DFT results

formula	space group	case	theory	remark	result
W	Im-3m	Pb on W's site at the coherent twin boundary on (112)	r2SCAN	-	Bader charge of Pb (on the site nearest the fault plane) -0.25 e; distance from Pb to its nearest atom (on the site nearest the fault plane) 2.831 Å; Bader charge of Pb (far from the fault) -0.26 e; distance from Pb to its nearest atom (far from the fault) 2.828 Å; relaxation volume (far from the fault) 5.8 Å³
S substituting for Si at the coincidence interface of tetragonal MoSi2(110) with bcc Ta(110)	-	substituting for Si 1.2 Å from the interface plane, one solute atom per 1.06 nm², matched at 3:7 surface cells, rotated by 24.7°, Ta strained by 1.4% and -3.1%	r2SCAN	not checked against measurements; an idealized interface, with no sites tried inside the Ta	segregation energy from a substitutional site in bulk MoSi2 (negative if bound) -1.22 eV